Calculated properties

Q: What does r2SCAN give for La3NiPt2ZnSn2 (Amm2)?
A: The unscreened plasma frequency is 2.97 eV, the square root of the mean-square Fermi velocity is 3.38 ×10⁵ m/s, the product of electrical resistivity ρ and carrier mean free path λ is 21.2 ×10⁻¹⁶ Ω m², the minimum plasma frequency is 2.53 eV, the largest principal plasma frequency is 3.40 eV and the best-axis ρλ is 15.5 ×10⁻¹⁶ Ω m².

Task: estimate the r2SCAN result for V6Mn5Ga (Immm).
Answer: unscreened plasma frequency 3.56 eV, square root of the mean-square Fermi velocity 2.97 ×10⁵ m/s, product of electrical resistivity ρ and carrier mean free path λ 13.9 ×10⁻¹⁶ Ω m², minimum plasma frequency 3.03 eV, largest principal plasma frequency 4.12 eV and best-axis ρλ 11.0 ×10⁻¹⁶ Ω m²

Q: What does r2SCAN give for Au2ZnAl (C2/m)?
A: The unscreened plasma frequency is 7.70 eV, the square root of the mean-square Fermi velocity is 12.6 ×10⁵ m/s, the product of electrical resistivity ρ and carrier mean free path λ is 10.9 ×10⁻¹⁶ Ω m², the minimum plasma frequency is 7.37 eV, the largest principal plasma frequency is 8.06 eV and the best-axis ρλ is 10.3 ×10⁻¹⁶ Ω m².

Task: estimate the r2SCAN result for ZrNi4Sn (F-43m).
Answer: unscreened plasma frequency 2.77 eV, square root of the mean-square Fermi velocity 2.15 ×10⁵ m/s, product of electrical resistivity ρ and carrier mean free path λ 15.4 ×10⁻¹⁶ Ω m² and transport spin polarisation -7 %

Task: estimate the r2SCAN result for Ni4Pt5 (C2/m).
Answer: unscreened plasma frequency 4.91 eV, square root of the mean-square Fermi velocity 3.41 ×10⁵ m/s, product of electrical resistivity ρ and carrier mean free path λ 8.68 ×10⁻¹⁶ Ω m², minimum plasma frequency 4.53 eV, largest principal plasma frequency 5.37 eV and best-axis ρλ 7.52 ×10⁻¹⁶ Ω m²

Q: What does r2SCAN give for Ni2IrZn8 (C2/m)?
A: The unscreened plasma frequency is 5.02 eV, the square root of the mean-square Fermi velocity is 6.84 ×10⁵ m/s, the product of electrical resistivity ρ and carrier mean free path λ is 13.9 ×10⁻¹⁶ Ω m², the minimum plasma frequency is 4.54 eV, the largest principal plasma frequency is 5.33 eV and the best-axis ρλ is 12.4 ×10⁻¹⁶ Ω m².

Q: What does r2SCAN give for ZrMoSi (Pmmn)?
A: The unscreened plasma frequency is 3.81 eV, the square root of the mean-square Fermi velocity is 4.34 ×10⁵ m/s, the product of electrical resistivity ρ and carrier mean free path λ is 15.5 ×10⁻¹⁶ Ω m², the minimum plasma frequency is 2.56 eV, the largest principal plasma frequency is 4.33 eV and the best-axis ρλ is 12.0 ×10⁻¹⁶ Ω m².

Q: What does r2SCAN give for Zr2CN (R-3m)?
A: The unscreened plasma frequency is 6.46 eV, the square root of the mean-square Fermi velocity is 8.97 ×10⁵ m/s, the product of electrical resistivity ρ and carrier mean free path λ is 10.9 ×10⁻¹⁶ Ω m², the minimum plasma frequency is 6.36 eV, the largest principal plasma frequency is 6.52 eV and the best-axis ρλ is 10.8 ×10⁻¹⁶ Ω m².